Computed values

PBEsol ΔSCF on r2SCAN geometries run on GaInO4Zn [P2/m, #10], N in an interstitial position, Ga and Zn ordered in rows, charge +3, atom: In with 6 O at 2.09 to 2.37 Å and 1 N at 2.33 Å, 2.3 Å from the defect (remark: such values missed their lab check, which had only other elements) finished: core-level In 3d binding-energy shift (relative to the same site in the perfect crystal) = 0.92 eV, core-level In 3d binding-energy shift (relative to the mean over In's sites in the perfect crystal) = 0.90 eV